Calculated properties

Compound, Space group, Functional, Result
Sr4Pt9Al24, No. 2, r²SCAN, formation enthalpy -0.86 eV per atom
AuCu3-type HoGa3, -, r²SCAN, L* 87; a* value -2; CIELAB b* -1; C* 2
CsRbNaBi, No. 164, r²SCAN+rVV10, Na–Bi nearest-neighbor distance 3.36 Å; Rb–Na nearest-neighbor distance 3.83 Å; Cs–Bi nearest-neighbor distance 3.95 Å
SrMgIrO6, No. 149, r²SCAN, formation enthalpy -1.63 eV per atom
C6H6FeN3O2S, No. 2, r²SCAN+rVV10, me* (2° from [1−10]) 21 mₑ
Ca3Pd3Ga2, No. 63, r²SCAN, mean atoms-in-molecules (AIM) charge on Ca 1.37 e; mean atoms-in-molecules (AIM) charge on Pd -1.30 e; mean atoms-in-molecules (AIM) charge on Ga -0.10 e
Pd6Pt5Cu, No. 65, r²SCAN, imaginary dielectric function ε2 (interband only) at 3 eV 11; imaginary dielectric function ε2 (interband only) at 5 eV 4.4
La2Pd4InGa3, No. 115, r²SCAN, mean atomic volume 20.4 A^3/atom
MgMn6Nb4O18, No. 143, r²SCAN+U, magnetization M 0.07 μB/atom
aleksite (PbBi2Te2S2), -, r²SCAN+rVV10, me* (∥ ab) 0.12 mₑ; effective mass of electrons along the crystallographic c axis 0.26 mₑ
eta-carbide Ti3NiAl2C, -, r²SCAN, Ti 3d electron count per atom (filled states) 2.8; band center ε_3d − EF of occupied Ti states -1.87 eV; Ni 3d electron count per atom (filled states) 8.8; band center ε_3d − EF of occupied Ni states -2.25 eV; Al 3p electron count per atom (filled states) 2.6; band center ε_3p − EF of occupied Al states -3.00 eV
Sc4SbTe3, Cmmm, r²SCAN+rVV10, Sc–Sb nearest-neighbor distance 2.86 Å; Sc–Te nearest-neighbor distance 2.93 Å
MoCoP2, No. 62, r²SCAN, Mo 4d electron count per atom (filled states) 5.5; band center ε_4d − EF of occupied Mo states -3.69 eV; Co 3d electron count per atom (filled states) 8.0; band center ε_3d − EF of occupied Co states -2.53 eV; P 3p electron count per atom (filled states) 3.4; band center ε_3p − EF of occupied P states -5.24 eV
Ti2Ni3Pt4, C2/m, r²SCAN, magnetization M 0.14 μB/atom
Y8C3NS4, No. 166, r²SCAN, real part of the relative permittivity at 633 nm 7.7; imaginary permittivity ε″ at 633 nm 5.5
Cu3Ni(OH)6Cl2, No. 166, r²SCAN+U shifted to the HSE06 gap, refractive index for 589 nm light polarised normal to the c axis 1.87; refractive index along the c axis at 589 nm 1.78
YScRh2, No. 123, r²SCAN, L* 73; a* value 4; CIELAB b* 19; C* 19
FeV2Se4, No. 8, r²SCAN, average Bader volume of Fe 11.2 Å3; average Bader volume of V 10.7 Å3; average Bader volume of Se 25.5 Å3
Ga3PSe3, No. 31, r²SCAN, rigidity modulus 28.7 GPa; E-modulus 71.0 GPa; Poisson's ratio (μ) 0.24; density ρ 4.77 g/cm³; bulk modulus of elasticity 44.9 GPa; elastic anisotropy (universal index) 1.0
CsRb2PuCl5, Immm, r²SCAN+U, modulus of the Pu atomic spin moment with SO coupling 5.22 Bohr magnetons; total spin moment M_spin with spin–orbit coupling (SOC) 5.86 μB per formula unit
Al5Si, No. 189, r²SCAN, Al 3p electron count per atom (filled states) 2.0; band center ε_3p − EF of occupied Al states -4.82 eV; Si 3p electron count per atom (filled states) 2.6; band center ε_3p − EF of occupied Si states -4.44 eV
HfZrTiNiPd3As4, No. 6, r²SCAN, magnitude of the Zr quadrupole coupling constant 20.0 MHz; highest nuclear quadrupole resonance frequency of zirconium 5.75 MHz; principal EFG component Vzz at the Ti site -2.04 ×10²¹ V/m²; electric field gradient asymmetry η at the titanium nucleus 0.39; magnitude of the Ti quadrupole coupling constant 12.2 MHz; highest nuclear quadrupole resonance frequency of titanium 2.57 MHz
strontium mononitride, No. 12, HSE06, largest absolute integrated magnetization in any N atomic sphere 0.26 Bohr magnetons
K2PbPuTe4, P2/m, r²SCAN+rVV10, mean atoms-in-molecules (AIM) charge on K 0.79 e; mean atoms-in-molecules (AIM) charge on Pb 0.79 e; mean atoms-in-molecules (AIM) charge on Pu 1.65 e; mean atoms-in-molecules (AIM) charge on Te -1.01 e